First-principles data

Al₂NP [#160], on the lattice of Ga2NP | r²SCAN | lowest optical phonon at the zone centre (negative if imaginary) 91.67 cm⁻¹
Al₂Se₂Te [#109], -4.5% uniaxial strain along [100], other dimensions held | r²SCAN (remark: without LO-TO splitting) | highest zone-center phonon frequency 443 cm⁻¹